Simulation summary

compound, case, theory, remark, result
"Si(100)-(2×1), with one Cl on each dimer atom", "etch step (*Si)2(*SiCl)SiCl + CF2(g) → (*Si)(*SiCl)SiCl-CF2-*Si (CF2 inserting into the Si-Si back bond), 1.18 nm² cell", HSE06-D3(BJ)//r²SCAN+rVV10, not checked against measurements, ΔE_ads prior to reaction (< 0 when bound) -0.10 eV; energy change on forming the product from the separated reactants -1.32 eV
α-cristobalite SiO₂(101) terminated by 4.9 non-geminal single silanol groups per nm², "reaction Hf-O-H* + Zr(NMe2)4 → Hf-O-Zr(NMe2)3* + HNMe2 (next cycle's ligand exchange; following O-H* + HfCl4 → O-HfCl3* + HCl and then O-HfCl3* + H2O → O-HfCl2(OH)* + HCl and then O-HfCl2(OH)* + H2O → O-HfCl(OH)2* + HCl and then O-HfCl(OH)2* + H2O → O-Hf(OH)3* + HCl; the grafted Hf is bonded to one O and one OH of the surface), 1.63 nm² simulation cell", rev-vdW-DF2//r²SCAN+rVV10, not checked against measurements, "adsorption energy of the reactant before it reacts (negative values mean binding) -1.81 eV; ΔE_rxn from the separated reactants to the separated products -1.37 eV; overall reaction energy at the best site found, separated reactants to separated products -1.57 eV; E_rxn with the gaseous product still adsorbed, relative to the separated reactants -2.62 eV; desorption energy E_des (gaseous product) 1.25 eV"